At the DFT (r2SCAN) level, the (010) facet of MoW$_{4}$Nb (space group Amm2) (9.5 Å thick film) shows a work function of 4.24 eV. According to r2SCAN+D3(BJ)-ATM, YPSe$_{4}$ (space group P$\bar{1}$) has a formation energy of -1.00 eV per atom. According to DFT (r2SCAN), the (11$\bar{2}$0) facet of CsNiBr$_{3}$ (cesium nickel bromide) (space group P6$_{3}$/mmc) (7.4 Å thick film) has a computed band gap of 1.99 eV. According to HISS, S substituting for P (site 2 of 2) in CsP2H3O6 (space group P-1) (1 in 4) (remark: doubtful) has a computed widest gap near the Fermi level of 3.131 eV. At the TPSS level, Bi3Sb5O14 (space group P1) (remark: doubtful: it includes the strain energy of another functional's geometry) shows an energy of mixing from Bi4O7 and Sb4O7 in the P-1 structure of 26.14 meV/atom. At the DFT (r2SCAN) level, the neutral calcium self-interstitial (Ca$_{i}$) in Mn$_{2}$CaNAs (space group Cmcm) (30-atom supercell) shows a largest shift of a host atom of 1.218 Å. At the DFT (r2SCAN) level, a neutral vacancy on the strontium sublattice (V$_{Sr}$) in ZnAgAu$_{6}$Sr$_{2}$ (space group C2/m) (relative to the pure elements, supercell of 30 atoms) shows a formation energy of 3.40 eV. At the hybrid DFT (HSE06) level, substitutional aluminum on the zinc site (Al$_{Zn}$) in Ga$_{2}$ZnTi$_{5}$ (space group C2/m) (substituted fraction x = 1/4) shows a substitution energy of -0.93 eV. According to HISS, the (10$\bar{1}$1) facet of Co$_{6}$Nb$_{4}$Ta$_{3}$ (space group R$\bar{3}$m) (12.6 Å thick film) has a work function of 4.20 eV. At the hybrid DFT (HSE06) level, Nb$_{3}$Ti$_{3}$GeSi$_{2}$ (space group P$\bar{6}$2m) shows a density of states within about 0.4 eV of the Fermi level of 0.525 states/eV per atom, a shear modulus (Hill average) of 97.38 GPa, a Young's modulus (Hill average) of 248.0 GPa, an elastic constant C11 of 309.7 GPa, an elastic constant C12 of 112.0 GPa and an elastic constant C13 of 133.0 GPa. According to hybrid DFT (HSE06), Ga$_{3}$PdCa$_{3}$Ge$_{2}$ (space group P$\bar{6}$2m) (remark: doubtful: it includes the strain energy of another functional's geometry) has a formation energy of -0.67 eV per atom. According to DFT (r2SCAN), a neutral Al-on-Sb antisite in Al6As5Sb (space group Pmm2) (72-atom cell, from the pure elements) (remark: doubtful) has a formation energy of 2.72 eV. At the r2SCAN+D3(BJ) level, a neutral vacancy on the yttrium sublattice (V$_{Y}$) in Zn$_{3}$PdY$_{3}$Si$_{2}$ (space group P31m) (27-atom supercell) shows a density of states within about 0.4 eV of the Fermi level of 0.414 states/eV per atom. According to DFT (r2SCAN), Ga$_{2}$InBP$_{4}$ (space group Pm) has a formation energy of -0.29 eV per atom. According to hybrid DFT (HSE06), AlSc$_{2}$YN$_{4}$ (space group Cmmm) has a computed widest gap near the Fermi level of 1.196 eV and a computed gap between filled and empty levels of 1.196 eV. At the rVV10 level, SnWTe$_{4}$ (space group P1) shows a lattice constant a of 3.757 Å, a lattice constant b of 6.939 Å, a lattice constant c of 7.462 Å, a density of 7.372 g/cm³, a mean distance to the nearest neighbour of 2.821 Å and a mean distance from Te to its nearest neighbour of 2.779 Å. According to DFT (PBEsol), substitutional gallium on the cadmium site (Ga$_{Cd}$) (site 2 of 4) in Cd$_{4}$GeSe$_{6}$ (space group Cc) (substituted fraction x = 1/16) has a substitution energy of 0.69 eV. According to DFT (r2SCAN), ZrCu$_{3}$NaTe$_{2}$S$_{2}$ (space group Cmm2) has a mean electron effective mass of 0.90 electron masses. According to BEEF-vdW, a neutral vacancy on the nitrogen sublattice (V$_{N}$) (next to 4 Sc) in Sc$_{2}$CaSiN$_{4}$ (space group Cmcm) (relative to the pure elements, supercell of 48 atoms) (remark: doubtful: it includes the strain energy of another functional's geometry) has a formation energy of 3.89 eV. According to BEEF-vdW, CuAg$_{2}$SbSe$_{4}$ (space group I$\bar{4}$2m) (remark: doubtful: it includes the strain energy of another functional's geometry) has a formation energy of -0.10 eV per atom. According to DFT (r2SCAN), a neutral vacancy on the rhodium sublattice (V$_{Rh}$) (site 1 of 2) in Rh$_{2}$BaSi$_{9}$ (space group P$\bar{1}$) (48-atom supercell) has a mean outward shift of the defect site's first shell of neighbours of -0.040 Å and a largest shift of a host atom of 0.217 Å. At the optPBE-vdW level, the (110) facet of ZnNi$_{2}$Co (space group P4/mmm) (7.1 Å thick film) shows a work function of 4.86 eV. According to DFT (r2SCAN), the (010) facet of Zn$_{3}$MgO$_{4}$ (space group Cmcm) (7.8 Å thick film) has an electron affinity of 4.44 eV. According to DFT (r2SCAN), substitutional zirconium on the bismuth site (Zr$_{Bi}$) in BiLuBa$_{2}$O$_{6}$ (space group R$\bar{3}$) (substituted fraction x = 1/4) has a computed widest gap near the Fermi level of 2.192 eV and a computed gap between filled and empty levels of 0.000 eV. At the PET-OMat-S+D3(BJ) (machine-learned potential) level, Ac$_{2}$SeSH$_{2}$ (space group C2/m) shows a volume of 19.7 Å³ per atom. According to DFT (PBEsol), the (111) facet of WNb (space group Fd$\bar{3}$m) (11.1 Å thick film) has a computed band gap of 0.00 eV. At the DFT (r2SCAN) level, the (110) facet of BiTaTi$_{2}$ (space group P4/mmm) (4.9 Å thick film) shows a density of states within about 0.2 eV of the Fermi level of 1.368 states/eV per atom. At the hybrid DFT (HSE06) level, the (100) surface of ZrFe4Si2 (space group P42/mnm) (6.8 Å film) (remark: doubtful: it includes the strain energy of another functional's geometry) shows a surface energy of 2.26 J/m². According to hybrid DFT (HSE06), a slab cut parallel to the (001) plane of CeTeCl (t ≈ 8 Å, outermost Te atoms replaced with S) (remark: doubtful) has a computed band gap of 2.40 eV. At the PET-OMat-S+D3(BJ) (machine-learned potential) level, Bi$_{2}$CuRb$_{5}$ (space group R$\bar{3}$m) shows a bulk modulus of 14 GPa. According to MS1, the (110) surface of CsBr2 (space group I4/mmm) (3.4 Å film) has an ionization potential of 5.66 eV. At the DFT (r2SCAN) level, neutral zinc on the silicon site (Zn$_{Si}$) in ZnNb$_{4}$Si (space group P4/mcc) (24-atom supercell) shows a density of states within about 0.4 eV of the Fermi level of 0.658 states/eV per atom.